DFT results

Q: What does optB88-vdW give for CsCl-type RhFe(110) surface (slab thickness = 10.6 Å) (remark: doubtful: it includes the strain energy of another functional's geometry)?
A: The γ_surf is 2.2 J/m^2.